Calculated properties

r2SCAN gives Sc8Se7Te (C2/m) a mean distance from Te to its 6 nearest neighbours of 2.873 Å and a mean distance from Se to its 6 nearest neighbours of 2.755 Å. HSE06+D3 gives Ga3In3SSe5 (Cm) a lattice constant a of 17.05 Å, a lattice constant b of 3.851 Å, a lattice constant c of 12.14 Å, a density of 4.994 g/cm³, a mean distance to the nearest neighbour of 2.488 Å and a β of the conventional cell of 125.1 °. HSE12s predicts that a Sn_V center in magnesium vanadium oxide (MgV2O4) (I4_1/amd) (1 in 8) (remark: not the ground state) has a net spin moment of the cell of 15 μB and a largest spin moment on one atom of 2.240 μB. r2SCAN predicts that AgCs6CuK4Sb4 (P2/m) (remark: doubtful) has a hole mass (harmonic mean over directions) of 1.283 m_e. HSE12s predicts that Al4As3InSb2 (Imm2) has a calculated band gap of 1.59 eV. PET-OMat-S (machine-learned potential) gives barium tantalum rhodium oxide (BaTaRhO6) (P312) a volume of 15.9 Å³ per atom. HSE06 gives a (001)-oriented slab of intermetallic MgScPt (about 8 Å thick (on the ordered crystal's own axes), with Ti for the outermost Sc) a work function of 3.93 eV. PBEsol predicts that an O_i^{0} center in barium iron bismuth oxide (Ba3FeBi2O9) (P-3m1) (30-atom cell) has a density of states within about 0.4 eV of the Fermi level of 0.218 states/eV per atom, a spin polarisation near the Fermi level of -47.98 %, a net spin moment of the cell of 6.03 μB and a largest spin moment on one atom of 2.472 μB.